Calculated properties

Si(100)-(2×1) passivated with one Cl per dimer atom (two per dimer), etch step (*Ge)2SiCl2 + Cl2(g) → (*Ge)SiCl3 + *GeCl (Cl2 breaking the Si-Ge back bond; once the site has reacted with 1 Cl2; Ge in place of two of the site's Si neighbours), surface unit cell of 1.18 nm² / transition-state theory on RPBE//r²SCAN+rVV10 (remark: r2SCAN+rVV10 missed its lab check on barriers; a lower path may exist; includes the strain of a crowded layer) / log10 r (r in s⁻¹ per free site) from the gas phase at 1 Torr, 25 °C: -19.3 / log10 r (r in s⁻¹ per free site) from the gas phase at 1 Torr, 250 °C: -10.0 / log10 r (r in s⁻¹ per free site) from the gas phase at 1 Torr, 600 °C: -4.9
SiO2(101) surface (α-cristobalite) bearing 4.9 OH/nm² as single silanols, reaction O-HfI3* + H2S → O-HfI2(SH)* + HI (co-reactant's ligand exchange; following O-H* + HfI4 → O-HfI3* + HI; the grafted Hf is bonded to one O and one OH of the surface), surface cell area 1.63 nm² / transition-state theory on ωB97M-V//r²SCAN+rVV10 (remark: r2SCAN+rVV10 missed its lab check on barriers; the products lie above the transition state) / log10 r (r in s⁻¹ per free site), from the gas phase at 1 Torr and 100 °C: -7.4 / log10 r (r in s⁻¹ per free site), from the gas phase at 1 Torr and 200 °C: -5.6 / log10 r (r in s⁻¹ per free site), from the gas phase at 1 Torr and 300 °C: -4.4 / log10 r (r in s⁻¹ per free site), from the gas phase at 1 Torr and 400 °C: -3.5 / common logarithm of the rate constant in s⁻¹ for the adsorbed reactant to cross the barrier at 100 °C: -2.9 / common logarithm of the rate constant in s⁻¹ for the adsorbed reactant to cross the barrier at 200 °C: 0.1